Computed values

free pair of neutral sulfur and chromium atoms, for the lowest state found, signed by the polarity of the chromium end | scalar-relativistic r²SCAN | μ(R = 0.2 Å): -3.59 D | μ(R = 0.25 Å): -1.29 D | μ(R = 0.3 Å): -1.67 D | μ(R = 0.35 Å): -1.49 D | μ(R = 0.4 Å): 0.29 D | μ(R = 0.45 Å): 4.37 D
gaseous LaCl2I | PBE0-D3(BJ) | permanent dipole moment: 1.17 D | HOMO energy level: -7.70 eV | calculated HOMO-LUMO separation: 5.02 eV | E_ZPVE: 5.6 kJ/mol | standard entropy S° at 298 K: 380 J/(mol K) | harmonic ν̃ of the most intense IR band: 329 cm⁻¹